Calculated properties

When Tm2AlGe2 in #127 is calculated with PBEsol, quasi-harmonic to first order, the PBEsol linear CTE along a at 300 K is 20.2 ppm/K, the axial thermal expansivity in the b direction at 300 K from DFT-PBEsol is 20.2 ppm/K and the PBEsol linear thermal expansion coefficient along the c axis at 300 K is 3.4 ppm/K.